First-principles data

At the r²SCAN level, CdBaOS (space group P63mc) shows a ΔEf of -1.90 eV atom⁻¹. According to r2SCAN+rVV10, BeSO4·4H2O (space group I-4c2) has a calculated E_gap of 6.07 eV. According to r²SCAN, Ti6PbBi (space group F4132) has a ρ of 7.77 g cm⁻³, an atomisation energy per atom of 4.32 eV atom⁻¹ and a Fermi-level density of states of 0.96 per eV per atom. According to r²SCAN, PdPbF6 (space group R-3) has a calculated smallest direct band-gap energy Eg,dir of 1.19 eV.